Computed values

MACE-MPA-0 (machine-learned potential) run on GaAlNP [No. 160], pressure: 2 GPa finished: volume = 16 Å³/atom
PET-OMat-S (machine-learned potential) run on Li3H3ICl2Br3 [Cm] finished: volume = 25 Å³/atom